Calculated properties

(0 1 0)-oriented MnFe₂Ni₃ surface (Amm2), 3.4-Å-thick slab / HISS / net magnetization: 2.3 μB per atom
Ag₂In (P-6m2), substitutional aluminum impurity at the indium site (Al_{In}) (site 1 of 3), on 1 of 16 sublattice sites / DFT-r2SCAN / substitutional energy: 0.1 eV
Hf₂TaSnS₈ (P3m1), neutral tin-on-hafnium antisite defect (Sn_{Hf}) (site 1 of 2), 48-atom supercell, referenced to the pure elements / r2SCAN+D3(BJ) / formation enthalpy: 4.4 eV
Na3PuO4 (Fmmm), neutral Na interstitial, 32-atom cell / LDA+U / total magnetic moment per cell: 13 μ_B / highest spin magnetic moment among all atomic sites: 3.157 μ_B